Computed values

| Compound | Symmetry | Case | Functional | Result |
|---|---|---|---|---|
| PtBrCl | Cc | (010)-plane biaxial strain: +0.5% | HSE06@PBE | computed energy band gap 2.03 eV |
| Au2Ga2Se3Te | P3m1 | using the In2Ga2Se3Te cell parameters | PBE+D3(BJ) | nearest-neighbor distance averaged over all atoms 2.508 Å; mean Au-site bond distance (CN = 4) 2.471 Å |